[r2SCAN meta-GGA] trigonal GaLaO8V2 (P-3m1): bulk elastic modulus = 114 GPa
[r2SCAN meta-GGA] trigonal B2F2O3Pb (P31m): hole effective mass in the ab plane = 3.5 m_0, hole effective mass along [001] = 1.6 m_0
[r2SCAN meta-GGA] monoclinic Ag2O4Sc (C2/c): hole mass 5° off the c-axis = 2.5 m_0, hole effective mass along b = 4.4 m_0, mh at 5° to the (100) plane normal = 10 m_0
[r2SCAN+rVV10] rhombohedral Cs3Np3PbS8 (R-3m): volume per atom = 31.5 Å^3/atom